We ran r2SCAN+rVV10 on SrCaIr2Si2 (space group P4mm, tetragonal) and found that its electronic density of states near the Fermi level (within about 0.4 eV) is 0.442 states/eV per atom.
When manganese on the aluminum site in NiAs-type AlAs (substitution level 1/18) is calculated with GGA-PBEsol (remark: doubtful), the electronic density of states near the Fermi level (within about 0.4 eV) is 0.238 states/eV per atom.